Formula & Symmetry & System & Theory & Substitution energy [eV] \\
\hline
ordered Ge$_{0.5}$Si$_{2.5}$N$_4$ & #6 & O replacing N (site 5 of 8), 1-in-16 replacement & PBEsol & 0.95 \\